Calculated properties

Task: estimate the DFT (r2SCAN) result for MnSr₂O₃ in Immm, No. 71.
Answer: lowest zone-centre optic mode frequency (negative when imaginary) 125.0 cm^-1

Q: What does hybrid DFT (HSE06) give for SbGa₃Se₄Te₂ in Cm, No. 8?
A: The lowest zone-centre optic mode frequency (negative when imaginary) is 33.19 cm^-1.

Task: estimate the DFT (PBEsol) result for CaGeF₄ in Amm2, No. 38.
Answer: lowest zone-centre optic mode frequency (negative when imaginary) 97.59 cm^-1, ε_∞ (isotropic average) 2.897 and orientationally averaged refractive index in the long-wavelength limit 1.702

Q: What does EAM (force field) give for Heusler AlCu₂Ti (uniaxial [110] strain of -3%)?
A: The lowest zone-centre optic mode frequency (negative when imaginary) is 149.2 cm^-1.

Q: What does PET-MAD-S 1.6+D3(BJ) (machine-learned potential) give for GaInS₃ in Cmc2₁, No. 36?
A: The lowest zone-centre optic mode frequency (negative when imaginary) is 43.37 cm^-1.

Q: What does PET-OMat-S (machine-learned potential) give for Sr2BiCl in R-3m?
A: The lowest zone-centre optic mode frequency (negative when imaginary) is 40.30 cm^-1.

Q: What does DFT (PBEsol) give for WP2 in Cmc21 (-2% biaxial strain in the (100) plane)?
A: The lowest zone-centre optic mode frequency (negative when imaginary) is 169.9 cm^-1.

Q: What does DFT (r2SCAN) give for Sc3Se2S in Immm (-1% uniaxial strain along [001])?
A: The lowest zone-centre optic mode frequency (negative when imaginary) is 96.98 cm^-1.